Calculated properties

Q: What does HSE give for interstitial-type O defect near the boundary of non-crystalline HfO2 on non-crystalline SiO2 (5.3 Å into the amorphous HfO2 from interface 1, bonded to 2 O at charge +2, bonded to 3 Hf at charge -2) (remark: one site in one model; the defect moves or rebonds away from this site)?
A: The net spin moment (charge state -2) is 0.00 μB, the length of the O atom's shortest bond, to Hf (charge state -2) is 1.974 Å and the intrinsic atomic orbital (IAO) charge of the O atom (charge state -2) is -0.77 e.

Task: estimate the HSE result for a Si dangling bond (backed by three C) with N in place of the Si near the interface of SiO2 on the polar faces of 4H-SiC (model 3) (0.7 Å into the 4H-SiC from interface 1, the Si face, (0001), of 4H-SiC against SiO2) (remark: one site in one model).
Answer: net spin moment (charge state -2) 0.00 μB, length of the N atom's shortest bond, to C (charge state -2) 1.520 Å and intrinsic atomic orbital (IAO) charge of the N atom (charge state -2) -0.59 e